Simulation summary

wz-GaN:Be,Sn with 12.5% Be and 12.5% Sn as percentages of all cation sites, σ = 0, monodomain, single SQS configuration, Ga$_{36}$Be$_6$Sn$_6$N$_{48}$
functional: DFT (PBEsol)
remark: not checked against measurements
elastic constant C$_{11}$: 324 GPa
elastic constant C$_{12}$: 120 GPa
elastic constant C$_{13}$: 92 GPa
elastic constant C$_{33}$: 346 GPa
elastic constant C$_{44}$: 86 GPa

the aqueous cleavage of the Si-O bond of Si(CH3)(OH)2-OSiH3 (a cluster model of a low-k organosilicate) by water (helped by ethylenediamine), 3 further explicit waters, etchant at 1 mol/L, associative path
functional: ωB97M-V/SMD//B3LYP-D4
remark: this method missed its lab check
ΔE$_{elec}$ of the reactant complex vs. separated reactants: -59.1 kJ mol⁻¹
electronic energy of the first saddle point (Si–O bond making with 2 H transfers) relative to the separated-reactant asymptote: -4.6 kJ mol⁻¹
E$_{el}$(adduct intermediate) − E$_{el}$(separated reactants): -28.7 kJ mol⁻¹
electronic energy change from the isolated reactants to transition state 2 (Si-O bond dissociation): -10.9 kJ mol⁻¹
E$_{el}$(product complex) − E$_{el}$(separated reactants): -52.6 kJ mol⁻¹

clean TiN(100), Ru atom (in O3Ru; bonded to 3 O, and to N of the surface) of the adsorbed product of the step RuO4 → RuO3* + O*, surface coverage 0.86 nm⁻²
functional: r2SCAN ΔSCF on r2SCAN+rVV10 geometries
remark: its lab check passed, but had no case like this; may be in another magnetic state; its calibration, in a metal, may not carry over; the product may have lower forms; less sure for a transition metal in a compound
Ru 3d5/2 BE (vs. E$_F$, one-point calibration to experiment): 279.80 eV

amorphous oxide of indium, gallium and zinc, metal atomic ratio 2:1:2
functional: DD-PBE0
remark: a learned potential made the glass; larger cells give narrower gaps
calculated band gap including tail states: 3.16 eV

the transition state in the aqueous cleavage of the Ge-Si bond of GeH2(SiH3)-SiH3 (a cluster model of SiGe) by HF with acetic acid, 3 further explicit waters, etchant at 1 mol/L, its parts already together, direct path with no adduct; at this point: Ge-F forms, Ge-Si breaks and 4 H transfers
functional: ωB97M-V/SMD//B3LYP-D4
Ge–Si(leaving group) Wiberg bond index: 0.17
IAO partial charge of the central Ge: 0.62 e
leaving Si atom charge (IAO): -0.04 e
Ge-F Wiberg bond order (forming bond): 0.49

3-layer stack of InSe in AbbA BccB AbbA stacking, stacking order: bottom → top, anions: uppercase, applied field: D/ε0 out of plane, positive direction: up, geometry: fixed
functional: rev-vdW-DF2
remark: not checked against measurements
clamped-ion out-of-plane polarizability per unit area over ε_0 (derivative of the potential step with respect to the field): 22.41 Å

a-Si$_3$N$_4$ surface bearing 4.3 NH$_2$ groups and 4.3 NH groups per nm², reaction Mo(CO)6 → Mo(CO)5* + CO at a full inhibitor layer of HCOOH (bound by HCOOH + NH2* → CHO2* + NH3; 4.3 per nm²), 1.16 nm² supercell, gas pressure 10 Pa
functional: transition-state theory on ωB97M-V//r2SCAN+rVV10
remark: not checked against measurements; an unconfirmed saddle; its edge-sharing tetrahedra may be unusually reactive; one patch of a glass that a learned potential made; the separated products may be too high; the slab has a lower form; with estimated vibrations
log10 of the net turnover frequency in s⁻¹ at 150 °C, neglecting competing reactions: -9.6
log10 of the net turnover frequency in s⁻¹ at 250 °C, neglecting competing reactions: -7.8
log10 of the net turnover frequency in s⁻¹ at 350 °C, neglecting competing reactions: -6.5

column-ordered wurtzite AlN with dopants occupying complete c-axis columns (Mg on 25% and Zr on 25% of all cation sites), Al$_{24}$Mg$_{12}$Zr$_{12}$N$_{48}$ cell at its equilibrium lattice parameters
functional: DFT (r2SCAN)
remark: not checked against measurements
a-axis lattice constant: 3.333 Å
unit-cell parameter c: 5.004 Å

gas-phase dissociative electron attachment e⁻ + TaCl4(NHtBu) → TaCl4 + NHtBu⁻
functional: PBE0-D3(BJ)//ωB97X-D3(BJ)
remark: not checked against measurements
thermodynamic energy threshold E$_{thr}$ at 0 K: 2.79 eV

wurtzite ZnO (P63mc), C on O's site, charge 0, Cs symmetry
functional: PBEsol at r2SCAN's lattice
⟨d(C–Zn)⟩ (defect C, 4 neighbors, 72-site cell, 1 k-point): 1.981 Å

fluorine substituting for oxygen in amorphous indium zinc oxide with In:Zn = 2:1, charge -1, as a fluoride ion, with two electrons trapped near it, with F bonded to Zn at 2.02 Å, In at 2.30 Å
functional: DFT (r2SCAN)
remark: a learned potential made the glass; the ion has left its site, so it's more like an interstitial near a neutral vacancy; in a larger cell the conduction band may take its electrons
highest harmonic vibrational frequency of the defect atoms (host fixed): 323 cm-1
Bader charge on that F atom: -0.81 e

dissociation of adsorbed Al(N(CH$_3$)$_2$)Br$_2$ into adsorbed Al(N(CH$_3$)$_2$)Br and Br on Al/Sc-terminated Al$_3$Sc(111)
functional: harmonic transition-state theory on r2SCAN+rVV10//rev-vdW-DF2
remark: the same calculation in rev-vdW-DF2 missed its lab check on barriers
log10 of the rate constant of the forward reaction in s⁻¹ at 200 °C: 12.3
log10 of the rate constant of the forward reaction in s⁻¹ at 300 °C: 12.5
log10 of the rate constant of the forward reaction in s⁻¹ at 400 °C: 12.6
base-10 logarithm of the per-site reverse rate constant in s⁻¹ at 300 °C and unit coverages: 9.9
log10 of the reactive sticking coefficient at 300 °C: 0.0

MgO, Na dopant on a Mg site (Na$_{Mg}$), most favourable atomic arrangement for each defect charge
functional: DFT (r2SCAN)
remark: not checked against measurements
Ω$_{rel}$ for q = -1 with E$_F$ at the valence-band maximum: 5.3 Å3
V$_{rel}$ (q = -1, E$_F$ = CBM): -4.5 Å3
slope of defect formation energy vs. (001) biaxial tensile strain, charge state -1, Fermi level at VBM: -77 meV/%
linear coefficient of E$_f$(ε) for uniaxial stress in the [110] direction, ε > 0 in tension, charge state -1, ε$_F$ at the VBM: -36 meV/%

H⁻ + B(OH)⁺ ion-pair channel of gas-phase BH(OH) under electron impact
functional: CCSD(T)//ωB97X-D3(BJ)
remark: not checked against measurements
thermodynamic energy threshold E$_{thr}$ at 0 K: 11.30 eV

aqueous reaction of the F⁻ ion with B(OH)F-OSi(OH)$_3$ (a cluster representing borosilicate glass) that breaks the B-O bond, microsolvated by 3 extra waters, 1 mol/L etchant, associative route
functional: ωB97M-V/SMD//B3LYP-D4
remark: this method missed its lab check
ΔE$_{elec}$ of the reactant complex vs. separated reactants: -71.7 kJ mol⁻¹
electronic energy change from the separated reactants to the first transition state (forming the B-F bond): -59.2 kJ mol⁻¹
E$_{el}$(adduct intermediate) − E$_{el}$(separated reactants): -114.7 kJ mol⁻¹
E$_{el}$(product complex) − E$_{el}$(separated reactants): -107.0 kJ mol⁻¹

hydrogenated amorphous silicon carbonitride (SiCN:H) with 39% H (modelled as Si36N22C28H54), one Ne atom, at one cell's lowest site, centred 2.54 Å from the nearest atom of the undisturbed glass, closest contact Ne to H 2.55 Å
functional: r2SCAN+rVV10
remark: not checked against measurements; the glass is a bond-switching model
solution energy (relative to the free gas, negative if bound): -0.15 eV
vibrational zero-point contribution to the solution energy E$_{sol}$: 0.01 eV

cubic CoSi$_2$ (Fm$\bar{3}$m), unsupported 3.99-nm-thick nanosheet with (111) faces, made, slab of 39 atomic planes cleaved to leave Si 0.77 Å above the underlying Co plane on each face, conduction along [10$\bar{1}$] at 300 K
functional: PBEsol on rescaled r2SCAN geometries
remark: not checked against measurements
ballistic conductance per unit width at E − E$_F$ = -0.2 eV: 41.7 G₀/nm
ballistic conductance per unit width at E − E$_F$ = -0.1 eV: 39.6 G₀/nm
ballistic conductance per unit width at E − E$_F$ = +0.1 eV: 36.6 G₀/nm
ballistic conductance per unit width at E − E$_F$ = +0.2 eV: 34.0 G₀/nm

anatase polymorph of TiO$_2$ doped substitutionally with 1 Nd (for Ti) and interstitially with 1 H per 8 formula units, most stable configuration found, fully relaxed cell, P1 symmetry
functional: r2SCAN+rVV10
remark: not checked against measurements; 4f levels left out
O contribution to the valence band maximum: 0.97
Ti-projected weight of the conduction band edge: 0.96

non-crystalline In–Ga–Zn oxide with [In]:[Ga]:[Zn] = 1:3:2, Ga atom (neighbours O at 1.83, 1.89 and 1.93 Å; H at 1.55 Å; nearest metal Ga at 3.11 Å; 1.55 Å from the defect) at an O vacancy holding one H (charge -1; as H on metal; the missing O was bonded to 3 Ga; nearest metals Ga at 1.4 Å, In at 2.1 Å, Zn at 2.4 Å, Ga at 3.3 Å and Ga at 3.4 Å)
functional: HSE06 on r2SCAN geometries
remark: such values missed their lab check; a learned potential made the glass; metals trap two of the electrons, and in HSE06 such forms are almost never as stable as charge +1
⁷¹Ga quadrupole coupling C_Q (eQV_zz/h): -28.3 MHz
EFG asymmetry parameter η: 0.39

amorphous Al2O3 between Ru(0001) electrodes, Al atom (bonded to 4 O at 1.74 to 1.77 Å; 4.4 Å into the amorphous Al2O3 from the electrode's outer plane) in a stack
functional: LAK ΔSCF on r2SCAN geometries
remark: atoms' shifts narrowly missed their lab check; one small model of the interface; the stack has a lower, rebuilt form; the oxide's binding energies are probably too high
Al 2p BE (vs. E$_F$, calibrated to one measured line): 75.18 eV

HfSiO4 (I41/amd), N on O's site, charge +3, spin 1, about C1 symmetry
functional: PBEsol on HSE06 geometries
remark: this charge is never the stable one; a lower, rearranged state exists
total net spin on hafnium atoms: 0.03 electrons
total net spin on nitrogen atoms: 1.39 electrons
total net spin on oxygen atoms: 0.56 electrons
total net spin on silicon atoms: 0.03 electrons

gas-phase ion-pair formation e⁻ + Al(iPr)Cl → Al(iPr)⁺ + Cl⁻ + e⁻
functional: B2GP-PLYP-D3(BJ)//ωB97X-D3(BJ)
remark: not checked against measurements
thermodynamic energy threshold E$_{thr}$ at 0 K: 7.31 eV

2H-MoSe$_2$, La dopant on a Mo site (La$_{Mo}$)
functional: DD-RSH-CAM
d$_{min}$(La–Se), q = 0: 2.81 Å
displacement of La from the lattice site in charge state 0: 0.02 Å
d$_{min}$(La–Se), q = -1: 2.81 Å
displacement of La from the lattice site in charge state -1: 0.01 Å
d$_{min}$(La–Se), q = -2: 2.80 Å
displacement of La from the lattice site in charge state -2: 0.01 Å

bare Rh(111), O atom (bonded to Ru, and to 3 Rh of the surface) of intact adsorbed RuO4, coverage 1.01 per nm²
functional: PBEsol ΔSCF on r2SCAN+rVV10 geometries
remark: not checked against measurements; partly dissociated, with a bond stretched by over 18%; at best metastable, as a reacted form is lower
O 1s CLS vs. Ru-bonded O in gas-phase RuO$_4$ (WF of the adsorbate-free surface added): -4.06 eV